fluorinated α-Al<sub>2</sub>O<sub>3</sub>(0001) with 15.3 F/nm², reaction Al* + 3 F* + 3 CH3OH(g) → Al vacancy + Al(OCH3)3(g) + 3 HF(g) at a top Al atom (originally bonded to 3 O and 3 F), 1.37 nm² cell
functional: rev-vdW-DF2//r2SCAN+rVV10
remark: r2SCAN+rVV10 missed its lab check on which materials etch
overall ΔE per removed atom: 5.49 eV

OH-covered wurtzite ZnO(0001) with 5.6 bridging OH groups per nm², reaction O-H* + GaMe3 → O-GaMe2* + CH4 (first ligand exchange), 1.08 nm² cell
functional: r2SCAN+rVV10
remark: not checked against measurements; the polar slab has an unscreened field
ΔE<sub>rxn</sub> from the separated reactants to the separated products: -2.05 eV
energy of reaction from isolated reactants to adsorbed products, before any product desorbs: -2.25 eV
E<sub>des</sub> (product): 0.20 eV